Simulation summary

Task: estimate the GGA-PBEsol result for trigonal RbCdSbBr6 (P312).
Answer: one-third of the trace of the high-frequency dielectric tensor 3.705, orientationally averaged refractive index in the long-wavelength limit 1.925 and double refraction (n<sub>e</sub> − n<sub>o</sub>) -0.239

Task: estimate the EV93 result for titanium orthosilicate (Cmmm) (remark: doubtful).
Answer: one-third of the trace of the high-frequency dielectric tensor 5.516 and orientationally averaged refractive index in the long-wavelength limit 2.349

Task: estimate the GGA-PBEsol result for ZnAl<sub>2</sub>Se<sub>2</sub>S<sub>2</sub> (P2).
Answer: one-third of the trace of the high-frequency dielectric tensor 6.036 and orientationally averaged refractive index in the long-wavelength limit 2.457

Q: What does GGA-PBEsol give for BaCa<sub>5</sub>HfO<sub>8</sub> (Immm)?
A: The one-third of the trace of the high-frequency dielectric tensor is 3.766 and the orientationally averaged refractive index in the long-wavelength limit is 1.941.

Q: What does r²SCAN give for Li<sub>2</sub>ZnScInSe<sub>4</sub>S (Cm)?
A: The one-third of the trace of the high-frequency dielectric tensor is 5.254 and the orientationally averaged refractive index in the long-wavelength limit is 2.292.

Q: What does r²SCAN give for Li<sub>2</sub>InCl<sub>3</sub> (Immm)?
A: The one-third of the trace of the high-frequency dielectric tensor is 3.610 and the orientationally averaged refractive index in the long-wavelength limit is 1.900.

Q: What does r²SCAN give for RbScTeSe (P1)?
A: The one-third of the trace of the high-frequency dielectric tensor is 6.330 and the orientationally averaged refractive index in the long-wavelength limit is 2.516.

Q: What does r²SCAN give for BiSb<sub>3</sub>Ge<sub>2</sub>O<sub>10</sub> (P1)?
A: The one-third of the trace of the high-frequency dielectric tensor is 4.512 and the orientationally averaged refractive index in the long-wavelength limit is 2.124.

Q: What does GGA-PBEsol give for Ba<sub>3</sub>As<sub>3</sub>P<sub>3</sub>N<sub>8</sub>O<sub>6</sub> (P1) (remark: doubtful: the cell isn't fully relaxed)?
A: The one-third of the trace of the high-frequency dielectric tensor is 4.125 and the orientationally averaged refractive index in the long-wavelength limit is 2.031.

Task: estimate the GGA-PBEsol result for Sr<sub>3</sub>Al<sub>2</sub>As<sub>4</sub> (C2/c) (under 0.5 GPa pressure) (remark: doubtful).
Answer: one-third of the trace of the high-frequency dielectric tensor 9.634 and orientationally averaged refractive index in the long-wavelength limit 3.104

Task: estimate the AM05 result for CaBi<sub>2</sub>HfO<sub>6</sub> (R3) (under 6 GPa pressure).
Answer: one-third of the trace of the high-frequency dielectric tensor 5.696, orientationally averaged refractive index in the long-wavelength limit 2.387 and double refraction (n<sub>e</sub> − n<sub>o</sub>) -0.082

Task: estimate the GGA-PBEsol result for NaLi2I3Br6 (C2/m) (remark: doubtful).
Answer: one-third of the trace of the high-frequency dielectric tensor 4.857 and orientationally averaged refractive index in the long-wavelength limit 2.204

Q: What does GGA-PBEsol give for BaSrScNbO<sub>6</sub> (Cm) (+1% (001) biaxial strain, out-of-plane dimension fixed)?
A: The one-third of the trace of the high-frequency dielectric tensor is 5.113 and the orientationally averaged refractive index in the long-wavelength limit is 2.261.

Q: What does r²SCAN give for Cs2Hg2Br2ICl3 (Pm)?
A: The one-third of the trace of the high-frequency dielectric tensor is 3.034 and the orientationally averaged refractive index in the long-wavelength limit is 1.742.

Q: What does GGA-PBEsol give for InAl<sub>4</sub>As<sub>3</sub>P<sub>2</sub> (Imm2) (remark: doubtful)?
A: The one-third of the trace of the high-frequency dielectric tensor is 9.829 and the orientationally averaged refractive index in the long-wavelength limit is 3.135.

Q: What does GGA-PBEsol give for CsRbK<sub>2</sub>Au<sub>2</sub>Sb<sub>2</sub> (Pm) (biaxial ε<sub>∥</sub> = -0.5%, (001) plane) (remark: doubtful)?
A: The one-third of the trace of the high-frequency dielectric tensor is 7.710 and the orientationally averaged refractive index in the long-wavelength limit is 2.777.

Task: estimate the DFT-LDA result for Li<sub>2</sub>CdSnBr<sub>6</sub> (R3).
Answer: one-third of the trace of the high-frequency dielectric tensor 4.748 and orientationally averaged refractive index in the long-wavelength limit 2.179

Q: What does PBEsol+U give for ZnCdTe2 (Pmn21) (remark: doubtful: the k-mesh, or the interpolation on it, may be too coarse)?
A: The one-third of the trace of the high-frequency dielectric tensor is 8.867.

Task: estimate the r²SCAN result for CaMg2In2N4 (Cm) (remark: doubtful).
Answer: one-third of the trace of the high-frequency dielectric tensor 6.781 and orientationally averaged refractive index in the long-wavelength limit 2.604

Q: What does GGA-PBEsol give for NaAlH4 (Cmcm)?
A: The one-third of the trace of the high-frequency dielectric tensor is 3.025 and the orientationally averaged refractive index in the long-wavelength limit is 1.739.

Task: estimate the GGA-PBEsol result for MgGeAs2 (I-42d) (remark: doubtful).
Answer: one-third of the trace of the high-frequency dielectric tensor 12.25 and orientationally averaged refractive index in the long-wavelength limit 3.500

Q: What does r2SCAN+D3(BJ)-ATM give for Ca<sub>2</sub>MgN<sub>6</sub>C<sub>6</sub>O<sub>6</sub> (R-3)?
A: The one-third of the trace of the high-frequency dielectric tensor is 3.330, the orientationally averaged refractive index in the long-wavelength limit is 1.825 and the double refraction (n<sub>e</sub> − n<sub>o</sub>) is -0.314.

Q: What does GGA-PBEsol give for BeZnTeS (Pm) (remark: doubtful)?
A: The one-third of the trace of the high-frequency dielectric tensor is 7.197 and the orientationally averaged refractive index in the long-wavelength limit is 2.683.

Task: estimate the GGA-PBEsol result for Ga2BP3 (I-4m2) (remark: doubtful).
Answer: one-third of the trace of the high-frequency dielectric tensor 11.21, Tr(κ<sub>L</sub>)/3 at 300 K 45.38 W/mK, lattice thermal conductivity perpendicular to the c axis at 300 K 51.04 W/mK, average κ<sub>L</sub> at 300 K (isotopically pure) 47.95 W/mK and orientationally averaged refractive index in the long-wavelength limit 3.348